First-principles data

Compound & Symmetry & Functional & Result \\
\hline
orthorhombic Ta₄PdPt₅ & #38 & r2SCAN & density of states within about 0.4 eV of the Fermi energy 0.571 states/eV per atom; max. Γ phonon freq. (computed cell) 201.5 cm^-1; mixing energy relative to Ta₂Pd₃ and Ta₂Pt₃ in the I4/mmm structure -18.41 meV atom⁻¹ \\
Al3GaN2As2 & Cmm2 & PET-OMat-S (machine-learned potential) & atomic volume 16.3 Å³/atom \\
Zr3Ag3Cu2 & P-62m & PBEsol & atomic volume 17.7 Å³/atom \\
monoclinic InBiSe & #11 & rVV10 & minimum optical phonon frequency ω_min at the Γ point (imaginary modes negative) 28.30 cm^-1 \\